DFT results

monoclinic Y6TaNbO14 (#12) by PBE (remark: doubtful: the cell and its end members may not have kept one structure) → mixing enthalpy with respect to Cmcm Y3TaO7 and Cmcm Y3NbO7 0.024 meV atom⁻¹